When triclinic AlPTeSe$_3$ (space group P1) is calculated with PBEsol+D3 (remark: without LO-TO splitting), the highest optical phonon frequency at Γ is 398 cm-1.